First-principles data

DFT-r2SCAN run on substitutional N on the O site in amorphous In-Zn-O (In:Zn = 5:1), O site with d(O–Zn) = 2.07 Å and d(O–In) = 2.16, 2.19, 2.33 Å in the defect-free cell, ε_F at CBM, μ = ½E(N₂) and ½E(O₂) (remark: a learned potential made the glass; not checked against measurements, and a related check on crystals missed; a single hole may be bound too weakly; one site in one model) finished: E^f (q = 0) = 4.85 eV